DFT-r2SCAN run on La2IrAu (space group Pbcm) finished: net magnetic moment = 0.0 μB/atom
DFT-r2SCAN run on Ca16Pd3SnO24 (space group R-3) finished: formation energy = -2.6 eV/atom